Computed values

tetragonal SeZr2 (space group P4/nmm) by vdW-DF3-opt1 -> N(E) within ~0.2 eV of EF 0.706 states/eV per atom
orthorhombic CuSbSn (space group Pmn2_1) by r²SCAN -> N(E) within ~0.2 eV of EF 0.384 states/eV per atom, free-carrier plasma energy averaged over all directions 5.958 eV, ⟨ρλ⟩ (orientational average) 12.98 10⁻¹⁶ Ω m²
tetragonal Ag2CaGe2 (space group I4/mmm), ε = +2% along [110], all other strain components zero by PBEsol -> N(E) within ~0.2 eV of EF 0.295 states/eV per atom, strain energy per atom 2.297 meV/atom, uniaxial stress σ (positive in tension) 1.799 GPa
tetragonal BaIrP2Rh (space group I-4m2) by HSE06 -> N(E) within ~0.2 eV of EF 0.403 states/eV per atom, G_VRH 61.40 GPa, E_VRH 154.6 GPa, elastic constant C11 240.4 GPa, elastic constant C12 100.6 GPa, elastic constant C13 50.97 GPa
monoclinic InMo (space group P2_1/m) by BLYP -> N(E) within ~0.2 eV of EF 0.660 states/eV per atom, average vF 4.551 10⁵ m/s
TaZrS3Te (space group P3m1), on the lattice of TaMoS3Te by optB86b-vdW -> N(E) within ~0.2 eV of EF 1.010 states/eV per atom
orthorhombic AlAsBSb (space group Pmm2), +4.5% [001] uniaxial strain by HSE12 -> N(E) within ~0.2 eV of EF 0.014 states/eV per atom
Zr8AlGa (space group P4/m) by LDA -> N(E) within ~0.2 eV of EF 1.257 states/eV per atom
tetragonal CaCuLa2 (space group P4mm) by r²SCAN -> N(E) within ~0.2 eV of EF 1.119 states/eV per atom, average vF 2.833 10⁵ m/s, free-carrier plasma energy averaged over all directions 3.197 eV, free-carrier plasma energy in the ab plane 3.371 eV, ωp ∥ c 2.818 eV, ⟨ρλ⟩ (orientational average) 19.16 10⁻¹⁶ Ω m²
trigonal HfN2Pt2Zr3 (space group P3m1) by mBEEF -> N(E) within ~0.2 eV of EF 0.715 states/eV per atom
La4CuIn3 (space group Pmm2), +0.5% uniaxial strain along [010] by HISS+SOC -> N(E) within ~0.2 eV of EF 0.667 states/eV per atom
Zr2PdNi3In2 (space group P-4m2) by SCAN+rVV10 -> N(E) within ~0.2 eV of EF 0.700 states/eV per atom
Sn3SSe2Te3 (space group P3m1), on the lattice of Pt3SSe2Te3 by HSE06 (remark: doubtful) -> N(E) within ~0.2 eV of EF 0.314 states/eV per atom
Ge5C3 (space group Cm) by r²SCAN -> N(E) within ~0.2 eV of EF 0.100 states/eV per atom
tetragonal AuFe2Zn (space group P4/mmm) by optB88-vdW -> N(E) within ~0.2 eV of EF 0.756 states/eV per atom, average vF 3.047 10⁵ m/s, spin polarization P close to the Fermi level -65.59 %, maximum local spin moment 2.652 Bohr magnetons
tetragonal Al3CoNiPt (space group P4mm) by LDA -> N(E) within ~0.2 eV of EF 0.482 states/eV per atom
cubic Fe3Mn (space group Pm-3m) by r2SCAN+rVV10 -> N(E) within ~0.2 eV of EF 0.619 states/eV per atom, average vF 4.228 10⁵ m/s, spin polarization P close to the Fermi level -52.80 %, maximum local spin moment 3.598 Bohr magnetons
hexagonal dicobalt silicide (space group P6_3/mmc) by r²SCAN -> N(E) within ~0.2 eV of EF 0.740 states/eV per atom
orthorhombic RhRu3 (space group Pmm2) by r²SCAN -> N(E) within ~0.2 eV of EF 0.861 states/eV per atom, average vF 5.249 10⁵ m/s, free-carrier plasma energy averaged over all directions 7.535 eV, ⟨ρλ⟩ (orientational average) 5.361 10⁻¹⁶ Ω m²
tetragonal Al2FeMn (space group P4/mmm), (100)-plane biaxial strain: +2%, cell clamped out of plane by r²SCAN -> N(E) within ~0.2 eV of EF 0.771 states/eV per atom, average vF 3.450 10⁵ m/s, spin polarization P close to the Fermi level -52.09 %, maximum local spin moment 3.305 Bohr magnetons, strain energy per atom 22.68 meV/atom, average of the two in-plane principal stresses (tension taken as positive) -2.639 GPa
Ni2CuAl (space group Pmmm) by r2SCAN+rVV10 -> N(E) within ~0.2 eV of EF 0.340 states/eV per atom, average vF 5.475 10⁵ m/s
orthorhombic Pt2Ta (space group Cmcm), [001]–[100] shear strain: +1.5% by PBEsol -> N(E) within ~0.2 eV of EF 0.441 states/eV per atom, strain energy per atom 1.174 meV/atom, shearing stress 1.614 GPa
monoclinic Ag2Pd2Sc (space group C2/m) by r2SCAN-L -> N(E) within ~0.2 eV of EF 0.478 states/eV per atom
hexagonal RhRu5 (space group P-62m) by r²SCAN -> N(E) within ~0.2 eV of EF 0.793 states/eV per atom, free-carrier plasma energy averaged over all directions 6.785 eV, free-carrier plasma energy in the ab plane 6.458 eV, ωp ∥ c 7.394 eV, ⟨ρλ⟩ (orientational average) 6.240 10⁻¹⁶ Ω m², basal-plane ρλ 6.997 10⁻¹⁶ Ω m²
tetragonal InSiSrZn2 (space group I4mm) by PBEsol -> N(E) within ~0.2 eV of EF 0.223 states/eV per atom, G_VRH 38.67 GPa, E_VRH 95.72 GPa, elastic constant C11 102.3 GPa, elastic constant C12 36.79 GPa, elastic constant C13 37.01 GPa
cubic FeGeMn2 (space group F-43m) by rev-vdW-DF2+SOC (remark: doubtful) -> N(E) within ~0.2 eV of EF 0.403 states/eV per atom, maximum local spin moment 2.354 Bohr magnetons, maximum absolute local orbital moment 0.011 Bohr magnetons
Ti3Pb (space group Cmcm) by HSE06 -> N(E) within ~0.2 eV of EF 0.641 states/eV per atom
monoclinic Ba2O6YZr (space group C2/m) by optB86b-vdW -> N(E) within ~0.2 eV of EF 1.065 states/eV per atom
cubic Co2InTi (space group Fm-3m), in the HfCo2In lattice by WC -> N(E) within ~0.2 eV of EF 0.512 states/eV per atom, average vF 3.371 10⁵ m/s, spin polarization P close to the Fermi level 42.32 %, maximum local spin moment 0.837 Bohr magnetons
Sc2AsSe (space group R-3m), on the lattice of Sc2AsS by TM -> N(E) within ~0.2 eV of EF 0.370 states/eV per atom, average vF 6.345 10⁵ m/s
orthorhombic CaLaMg4 (space group Imm2), in the CaLaIn4 lattice by r²SCAN -> N(E) within ~0.2 eV of EF 1.051 states/eV per atom
TaRu2Cu (space group Fm-3m), on the lattice of TaRu2Al by BEEF-vdW -> N(E) within ~0.2 eV of EF 1.353 states/eV per atom, average vF 2.740 10⁵ m/s